Ge2Si3 (Cm), (010) in-plane biaxial strain of -3% by GFN1-xTB (tight binding) → computed E_g 0.0 eV
SnSi2Ge3 (C222) by PET-OMat-S (machine-learned potential) → formation energy from the elements 0.1 eV atom⁻¹
Heusler TiCo2Mn (Fm-3m) by rSCAN (remark: doubtful) → average volume per atom 12 Å3/atom
Os2AgZn4Ga (R-3m) by PBE → D_calc 11.60 g/cm³, average nearest-neighbor distance 2.640 Å, a 4.358 Å, unit-cell edge length c 21.40 Å, mean Ag-site bond distance (CN = 8) 2.651 Å
Fe2Co2Ni (R3m), [11-20] axis strained uniaxially by -1.5% by SevenNet-l3i5 (machine-learned potential) → average volume per atom 11 Å3/atom
ZrSnSe4 (P2/m) by LDA → bulk elastic modulus 46 GPa
Nb3MoRu4 (Pmmm), at 10 GPa by r²SCAN → average volume per atom 15 Å3/atom
Mg2ScTa (Pmm2), (001) in-plane biaxial strain of +2.4% by PBEsol → largest Sc–ligand distance in the first coordination shell 3.215 Å, out-of-plane strain ε_⊥ for the (001) orientation -1.971 %